r2SCAN+D3(BJ) gives ordered In₀.₆Al₀.₄As (Imm2) a hole effective mass (harmonic mean over directions) of 0.164 m_e.